compound  space group  system  functional  remark  result  experiment
BaSrTi2O6  Imm2  -  mBJ  -  electron effective mass 0.86 m_0  -
InSe  -  sheet  DFT (PBE)  -  lowest zone-center optical phonon frequency (negative if imaginary) 36.03 1/cm  -
Sr₂ZrRuO₆  #127  -  optB88-vdW  -  density of states within about 0.4 eV of the Fermi energy 0.429 states/eV per atom  -
Al₃AsSb₂  #156  -  PET-OMAD-S (machine-learned potential)  -  bulk modulus B 54 GPa  -
Nb2PtPdSi2  Pmn21  +1% biaxial strain in the (001) plane  DFT (PBEsol)  -  V/N 15 Å3/atom  -
GaS  -  sheet  PBE0@PBE  -  theoretical lowest direct bandgap 4.596 eV  -
Li₃SbO₄  #31  -  hybrid DFT (HSE06)  -  theoretical lowest direct bandgap 4.383 eV  -
Cr₃Ge  #221  -  PET-OMat-S (machine-learned potential)  -  V/N 12 Å3/atom  -
AlN  -  +0.5% uniaxial strain parallel to [0001]  DFT (PBEsol)  -  lowest zone-center optical phonon frequency (negative if imaginary) 234.2 1/cm; one-third of the trace of the high-frequency dielectric tensor 4.571  unstrained AlN (P63mc): electronic permittivity = 4.6
CoAg₂Cu  #25  ε_biax = +3% in the (001) plane  PET-OMat-S (machine-learned potential)  -  V/N 15 Å3/atom  -
Ba₂SbNbTe₆  #164  -  DFT (PBEsol)  -  lattice parameter a 7.527 Å; lattice parameter c 6.809 Å; mass per unit volume 6.238 g/cm^3; mean nearest-neighbour distance 3.025 Å  -
In₂GaAlN₄  #6  +2% uniaxial strain parallel to [001]  DFT (PBEsol)  -  maximum first-shell Ga–neighbour separation r_max 2.069 Å; average strain perpendicular to the loading direction -0.526 %  -
In₂GaAlO₆  #8  -  SevenNet-l3i5+D3(BJ) (machine-learned potential)  -  lowest zone-center optical phonon frequency (negative if imaginary) 65.38 1/cm  -
alpha-B  -  +1.5% [1-100] uniaxial strain, lateral dimensions fixed  DFT (r2SCAN)  without LO-TO splitting  highest phonon wavenumber at q = 0 (without LO–TO splitting) 1182 1/cm  -
Ba₃In₂O₅F₂  #139  -  DFT (PBEsol)  -  orientationally averaged effective hole mass (harmonic average) 0.773 m_0  -
SrTe2  I4/mcm  -  SevenNet-0 (machine-learned potential)  -  bulk modulus B 33 GPa  -
R8 Si  -  -  DFT (PBEsol)  -  bulk modulus B 86 GPa  bulk modulus = 108 GPa (Si-XII (r8), pressure derivative fixed at 5, compression)
Mg₂SSe  #166  -  DFT (PBEsol)  -  C33 134.8 GPa; C44 49.46 GPa; Poisson's ratio from the Hill-averaged bulk and shear moduli 0.220; vL (polycrystal) 6.209 km/s; polycrystalline transverse sound velocity 3.720 km/s; Debye temperature ΘD from the average sound velocity 460.9 K  -
MoIrGe2  P21  -  PET-OMAD-S (machine-learned potential)  -  lowest zone-center optical phonon frequency (negative if imaginary) 84.31 1/cm  -
NbTi₃O₈  #21  +1% biaxial strain in (001), no Poisson relaxation  DFT (PBE)  doubtful  density of states within about 0.4 eV of the Fermi energy 0.356 states/eV per atom; spin polarisation in the vicinity of the Fermi level 26.71 %  -
WMoS₃Se  #156  ε_biax = +1.6% in the (0001) plane  DFT (LDA)  -  V/N 18 Å3/atom  -
B₆O  #166  -  DFT (r2SCAN)  -  theoretical band gap 2.1 eV  -
LaPbGe  #187  -  LAK  -  theoretical band gap 0.0 eV  -
MoReTe₄  #187  at p = 1.5 GPa  DFT (PBE)  -  largest local magnetic moment (spin contribution) 0.542 μB  -
HfSn3S3Se5  Pm  -2.25% biaxial strain in the (001) plane  PBE+D3(BJ)  -  lattice parameter a 6.397 Å; unit-cell edge length b 3.654 Å; lattice parameter c 12.19 Å; mass per unit volume 5.978 g/cm^3; mean nearest-neighbour distance 2.604 Å; shortest center-to-vertex distance in the Se coordination polyhedron 2.661 Å  -
B2 NiAl  Pm-3m  -0.8% biaxial strain in the (110) plane  DFT (PBEsol)  -  density of states within about 0.2 eV of the Fermi energy 0.406 states/eV per atom; avg. Fermi velocity vF 7.436 10⁵ m/s; E_strain 1.694 meV atom⁻¹; mean in-plane stress σ∥ (positive = tensile) -2.819 GPa  -
CdZn₃Te₄  #156  -  SevenNet-l3i5+D3(BJ) (machine-learned potential)  -  V/N 30 Å3/atom  -
In₅Al₃P₈  #160  R3m ordering, 38% unlike pairs  DFT (PBEsol)  -  E_form -0.3 eV atom⁻¹  -
Mg₂HfTiO₆  #225  -  DFT (r2SCAN)  -  mass per unit volume 5.100 g/cm^3; mean nearest-neighbour distance 2.095 Å; lattice parameter a 7.847 Å; mean Mg-site bond distance (CN = 12) 2.775 Å  -
Sc₂GaY₂N₅  #139  +0.5% uniaxial strain parallel to [100]  PET-MAD-S 1.6 (machine-learned potential)  -  E_strain 0.282 meV atom⁻¹; σ (uniaxial, tension positive) 1.434 GPa  -
Pb₃Hf₂SnO₉  #156  -  DFT (PBEsol)  -  E_form -2.3 eV atom⁻¹  -
Ni₂B  #140  -  DFT (LDA)  -  density of states within about 0.2 eV of the Fermi energy 0.633 states/eV per atom  -